Within a mean-field microkinetic model on r²SCAN+rVV10//rev-vdW-DF2 (worse than guessing on published processes), thermal ALD of Mo2N on Mo/N-terminated β-Mo2N(001) from Mo(N(CH3)2)4, then (CH3)2NNH2 (doses: 10 Pa for 2 s then 100 Pa for 10 s, with 5 s purges) (remark: this model missed its lab check; the model lacks some of a nitride's states, so a lack of growth may be false; the model has no sink for the precursor's carbon, so any that stays limits growth; saturation is unsure, as dense layers rebuild the surface; no growth of Mo2N, with solid C favoured; that may be false, as this functional puts deposition too far uphill) is found to have a net per-cycle Mo growth at 100 °C of 0.00 atoms/nm², a net per-cycle N growth at 100 °C of 0.00 atoms/nm², a net per-cycle Mo growth at 200 °C of 0.00 atoms/nm², a net per-cycle N growth at 200 °C of 0.00 atoms/nm², a net per-cycle Mo growth at 300 °C of 0.00 atoms/nm² and a net per-cycle N growth at 300 °C of 0.00 atoms/nm².
Within a mean-field microkinetic model on r²SCAN+rVV10//rev-vdW-DF2 (worse than guessing on published processes), thermal ALD of MoSi<sub>2</sub> by sequential MoF<sub>5</sub>, then SiHCl<sub>3</sub>, then H<sub>2</sub> exposures on Mo/Si-terminated tetragonal-phase MoSi<sub>2</sub>(110) (doses: 10 Pa for 2 s then 100 Pa for 10 s then 100 Pa for 10 s, with 5 s purges) (remark: this model missed its lab check; growth from the precursor alone may be false; some by-products' volatility is assumed; self-limited growth; the amount may depend on the film's assumed reach; the outcome rests on a by-product's vapour pressure, which is very unsure) is found to have a net per-cycle Mo growth at 300 °C of 4.9 atoms/nm² and a net per-cycle Si growth at 300 °C of 9.7 atoms/nm².